DFT results

We ran r2SCAN meta-GGA on TlLa2TaMo2O12 (space group P-1) and found that its density is 6.45 g/cm³, its energy above competing phases is 7 meV/atom and its cohesive energy is 6.31 eV/atom.

When Na3CaFe2(PO4)3 (space group P-1) is calculated with r2SCAN+U, the density is 3.46 g/cm³ and the energy above competing phases is 15 meV/atom.